With HSE06 on r²SCAN geometries, we obtain for an In atom (bonded to 6 O at 2.01 to 2.29 Å) in amorphous InGaZnO4 (cooled at 3 K/ps) (defect-free, quenched sample 8) (remark: such values missed their lab check, which had only other elements; a learned potential made the glass) a C_Q(¹¹⁵In) of -322 MHz.